Computed values

When orthorhombic KCrCl3 (Pbam) is calculated with r2SCAN+U, the formation enthalpy is -1.71 eV per atom. When KCrCl3 (phase not stated) is measured, the formation enthalpy is -203.7 kcal/mol, or -1.767 eV/atom.
When monoclinic Na2FeO3 (C2) is calculated with hybrid DFT (HSE06), the V/N is 10.7 Å³ per atom.
We ran DFT (r2SCAN) on tetragonal NpCoB4 (P4/mmm) and found that its volumetric mass density is 9.46 g cm⁻³, its E_coh is 6.18 eV per atom and its Fermi-level density of states is 0.257 per eV per atom.
When monoclinic Bi2Si2O7 (C2/m) is calculated with hybrid DFT (HSE06), the calculated Eg (direct) is 3.54 eV.
When rhombohedral MgMnTc2O6 (R3) is calculated with r2SCAN+U, the V/N is 10.8 Å³ per atom.
When rhombohedral K3Ac2Te4I (R-3m) is calculated with hybrid DFT (HSE06), the calculated Eg (direct) is 2.64 eV.
When trigonal Li5In4 (P-3m1) is calculated with DFT (r2SCAN), the net spin moment is 0.00 Bohr magnetons per atom.
We ran DFT-PBE on rhombohedral TiSnO3 (R-3) and found that its net spin moment is 0.00 Bohr magnetons per atom.
We ran r2SCAN+U on monoclinic CrV2O6 (Pc) and found that its volumetric mass density is 4.64 g cm⁻³ and its energy relative to the most stable decomposition products is 27 meV per atom.
When YRuO3 (Pnma) is calculated with r2SCAN+rVV10, the volumetric mass density is 6.98 g cm⁻³, the energy relative to the most stable decomposition products is 63 meV per atom and the E_coh is 6.41 eV per atom.
When Fe8Ge3O16 (Cm) is calculated with r2SCAN+U, the largest site-resolved magnetic moment is 3.87 μ_B, the volume magnetization μ0M is 0.31 T and the energy of the lowest non-ferromagnetic order relative to the ferromagnetic state is -89 meV per magnetic atom.
We ran DFT (r2SCAN) on hexagonal ScPtSn (P-62c) and found that its net spin moment is 0.00 Bohr magnetons per atom.
We ran DFT (LDA) on tetragonal CsMnTe2 (I-4m2) (compare: mixture) and found that its volume V calculated within the local density approximation (LDA) is 33.31 Å³ per atom, its LDA-calculated formation enthalpy ΔHf at 0 K is -0.310 eV per atom and its largest atomic magnetic moment in the local density approximation is 3.51 μ_B.
When trigonal Li2NiCl6 (P-31m) is calculated with r2SCAN+rVV10, the net spin moment is 0.00 Bohr magnetons per atom.
When monoclinic Cu2S5 (P2_1) is calculated with r2SCAN+rVV10, the volumetric mass density is 3.37 g cm⁻³ and the E_coh is 3.46 eV per atom.
When K3WOHS4 (Pmn21) is calculated with hybrid DFT (HSE06), the calculated Eg (direct) is 3.27 eV.
When tetragonal Rb2NbSCl5 (I4mm) is calculated with r2SCANh, the calculated bandgap is 2.86 eV.
We ran r2SCAN+rVV10 on Rb2Pb2Se3 (R3) and found that its V/N is 34.1 Å³ per atom.
We ran HSEsol on tetragonal InAlTe2 (I4/mcm) and found that its calculated Eg (direct) is 0.13 eV, its calculated band gap including spin-orbit coupling is 0.06 eV, its volumetric mass density is 5.62 g cm⁻³ and its energy relative to the most stable decomposition products is -8 meV per atom.
We ran r2SCAN+rVV10 on rhombohedral CdPtCl6 (R-3) and found that its net spin moment is 0.00 Bohr magnetons per atom.
We ran DFT (r2SCAN) on cubic TlRa2TaO6 (Fm-3m) and found that its volumetric mass density is 10.04 g cm⁻³, its energy relative to the most stable decomposition products is -59 meV per atom and its E_coh is 5.61 eV per atom.
When OsSBr9 (P1) is calculated with r2SCAN+rVV10, the net spin moment is 0.00 Bohr magnetons per atom.
We ran DFT (r2SCAN) on YMnCo4 (F-43m) and found that its largest site-resolved magnetic moment is 3.95 μ_B, its volume magnetization μ0M is 1.40 T, its unsigned degree of spin polarisation at EF is 77 % and its energy of the lowest non-ferromagnetic order relative to the ferromagnetic state is 99.2 meV per magnetic atom.
When rhombohedral CrTi(BO3)2 (R-3) is calculated with r2SCAN+U, the largest site-resolved magnetic moment is 2.50 μ_B, the volume magnetization μ0M is 0.00 T and the energy of the lowest non-ferromagnetic order relative to the ferromagnetic state is -1.8 meV per magnetic atom.
When orthorhombic Cs2FeO(PO4) (Ama2) is calculated with r2SCAN+U, the volumetric mass density is 4.14 g cm⁻³ and the energy relative to the most stable decomposition products is 52 meV per atom.
We ran hybrid DFT (HSE06) on HgZn3S4 (I-42m) and found that its calculated bandgap is 2.38 eV.
We ran hybrid DFT (HSE06) on CsSnBi (Imm2) and found that its calculated Eg (direct) is 1.48 eV.
We ran hybrid DFT (HSE06) on tetragonal Sr2HfGeO6 (I4/m) and found that its calculated Eg (direct) is 6.41 eV.
When ZrNCl (R-3m) is calculated with rev-vdW-DF2, the net spin moment is 0.00 Bohr magnetons per atom.
When tetragonal CsMnF4 (P4/mbm) is calculated with r2SCAN+rVV10 (remark: the magnetic order is undecided), the largest site-resolved magnetic moment is 3.25 μ_B, the volume magnetization μ0M is 0.47 T and the energy of the lowest non-ferromagnetic order relative to the ferromagnetic state is 0.0 meV per magnetic atom. In the lab, CsMnF4 (phase not stated) shows an ordered moment of 4.04 μB (powder, for Mn, neutron diffraction).
We ran DFT (r2SCAN) on rhombohedral GdAl3 (R-3m) and found that its compression modulus is 73 GPa.
When brizziite (sodium metaantimonate) is calculated with an optimally tuned hybrid (PBE-based), the tuned short-range exact-exchange mixing parameter is 25.5 % and the second central moment of the Wannier function used in the tuning procedure is 0.89 Å².